* Ti4C3Si [P63/mmc, #194]: PET-MAD-S 1.6 (machine-learned potential) enthalpy of formation -0.99 eV atom⁻¹
* SnGe3Se3Te [Pm, #6]: LDA (remark: doubtful: it includes the strain energy of another functional's geometry) enthalpy of formation -0.20 eV atom⁻¹